Calculated properties

| compound | space group | case | functional | closest carbon–selenium distance, charge state -2 [Å] | off-center displacement of C (charge state -2) [Å] |
|---|---|---|---|---|---|
| 2H-WSe2 | P63/mmc | C on W's site | DD-RSH-CAM | 1.96 | 1.52 |